Simulation summary

| Crystal | Case | Functional | Remark | Result |
|---|---|---|---|---|
| bare (100) surface of ZrN | ordered monolayer of the amine C8H19N (R-NH2 → RNH2*, R = octyl), molecular coverage 3.82 nm⁻², 2 per periodic cell | r2SCAN+rVV10 on rev-vdW-DF2 geometries | this kind of calculation missed its lab check; such changes were mostly too negative | work function change upon coating -1.20 eV |
| pristine (010) surface of β-Ga2O3 | ordered monolayer of the amine C6H7N (R-NH2 → RNH2*, R = phenyl), molecular coverage 4.37 nm⁻², 3 per periodic cell | BEEF-vdW on rev-vdW-DF2 geometries | this kind of calculation missed its lab check; such changes were mostly too negative | ΔWF upon coating (vacuum-level offset, band bending not included) -2.15 eV |
| bare (111)-oriented nickel surface | ordered monolayer of the alkyne C20H38 (R-C≡CH → RCC* + ½ H2, R = octadecyl), molecular coverage 3.85 nm⁻², 1 per periodic cell | optB88-vdW on rev-vdW-DF2 geometries | this kind of calculation missed its lab check; such changes were mostly too negative; noisy by about 0.05 eV | work function change upon coating -1.35 eV |
| bare GaN(10-10) | ordered monolayer of the phosphonic acid C6H2F5O3P (R-PO(OH)2 → RPO3H* + H*, R = pentafluorophenyl, H* on a surface anion), 4.06 molecules per nm², 2 per cell | optB88-vdW on rev-vdW-DF2 geometries | this kind of calculation missed its lab check; such changes were mostly too negative; protons moved, so the layer isn't quite the equation's product | ΔWF upon coating (vacuum-level offset, band bending not included) 1.73 eV |
| bare Au(111) | ordered monolayer of the amine C12H27N (R-NH2 → RNH2*, R = dodecyl), 3.92 molecules per nm², 2 per cell | rev-vdW-DF2 | this kind of calculation missed its lab check; such changes were mostly too negative; without the herringbone reconstruction | work function change upon coating -2.54 eV |
| clean monoclinic ZrO2(-111) | ordered monolayer of the thiol C6HF5S (R-SH → RS* + H*, R = pentafluorophenyl, H* on a surface anion), molecular coverage 3.38 nm⁻², 3 per periodic cell | BEEF-vdW on rev-vdW-DF2 geometries | this kind of calculation missed its lab check; such changes were mostly too negative | ΔWF upon coating (vacuum-level offset, band bending not included) 1.06 eV |
| bare Cu(100) | ordered monolayer of the thiol C7H8S (R-SH → RS* + ½ H2, R = benzyl), 3.94 molecules per nm², 2 per cell | r2SCAN+rVV10 on rev-vdW-DF2 geometries | this kind of calculation missed its lab check; without the metal adatoms that real thiolates bind; such changes were mostly too negative | work function change upon coating -1.47 eV |
| bare RuAl(110) | ordered monolayer of the amine C18H39N (R-NH2 → RNH2*, R = octadecyl), 3.99 molecules per nm², 1 per cell | rev-vdW-DF2 | this kind of calculation missed its lab check; r2SCAN+rVV10's magnetism here may be an artefact; such changes were mostly too negative | work function change upon coating -2.60 eV |
| bare SnO2(110) in the rutile structure | ordered monolayer of the phosphonic acid C8H19O3P (R-PO(OH)2 → RPO3H* + H*, R = octyl, H* on a surface anion), molecular coverage 3.11 nm⁻², 2 per periodic cell | optB88-vdW on rev-vdW-DF2 geometries | this kind of calculation missed its lab check; sensitive to the slab's thickness; such changes were mostly too negative; a proton has passed between the heads, so the equation gives their average form | ΔWF upon coating (vacuum-level offset, band bending not included) -1.38 eV |
| uncovered (10-10) surface of hexagonal wurtzite-type ZnO | ordered monolayer of the phosphonic acid C6H2F5O3P (R-PO(OH)2 → RPO3H* + H*, R = pentafluorophenyl, H* on a surface anion), molecular coverage 3.98 nm⁻², 2 per periodic cell | r2SCAN+rVV10 on rev-vdW-DF2 geometries | this kind of calculation missed its lab check; such changes were mostly too negative; protons moved, so the layer isn't quite the equation's product | ΔWF upon coating (vacuum-level offset, band bending not included) 1.18 eV |
| Si(110) with every atop Si site capped by one H atom | ordered monolayer of the alkyne C10H18 (Si-H* + R-C≡CH → Si-CH=CHR*, R = octyl), molecular coverage 3.19 nm⁻², 2 per periodic cell | rev-vdW-DF2 | this kind of calculation missed its lab check; such changes were mostly too negative | ΔWF upon coating (vacuum-level offset, band bending not included) -0.76 eV |
| bare Pd(111) | ordered monolayer of the thiol C10H5F17S (R-SH → RS* + ½ H2, R = 1H,1H,2H,2H-perfluorodecyl), 3.81 molecules per nm², 1 per cell | rev-vdW-DF2 | this kind of calculation missed its lab check; r2SCAN+rVV10's magnetism here may be an artefact; such changes were mostly too negative | work function change upon coating 0.10 eV |
| bare AlN(10-10) | ordered monolayer of the thiol C7H8S (R-SH → RS* + H*, R = benzyl, H* on a surface anion), 2.59 molecules per nm², 2 per cell | rev-vdW-DF2 | this kind of calculation missed its lab check; such changes were mostly too negative | ΔWF upon coating (vacuum-level offset, band bending not included) -0.91 eV |
| clean β-Mo2N-structure W2N(001), tetragonal phase | ordered monolayer of the amine C12H27N (R-NH2 → RNH2*, R = dodecyl), molecular coverage 3.64 nm⁻², 2 per periodic cell | rev-vdW-DF2 | this kind of calculation missed its lab check; such changes were mostly too negative | work function change upon coating -2.23 eV |
| bare (111)-oriented silver surface | ordered monolayer of the phosphonic acid C11H23O3P (R-PO(OH)2 → RPO3H* + ½ H2, R = undec-10-enyl), molecular coverage 4.63 nm⁻², 1 per periodic cell | r2SCAN+rVV10 on rev-vdW-DF2 geometries | this kind of calculation missed its lab check; such changes were mostly too negative | work function change upon coating -0.35 eV |
| bare (110)-oriented niobium surface | ordered monolayer of the carboxylic acid C13H26O2 (R-COOH → RCOO* + ½ H2, R = dodecyl), molecular coverage 5.21 nm⁻², 2 per periodic cell | r2SCAN+rVV10 on rev-vdW-DF2 geometries | this kind of calculation missed its lab check; such changes were mostly too negative; a carboxylate has bent over, and binds through its carbon too | work function change upon coating -1.27 eV |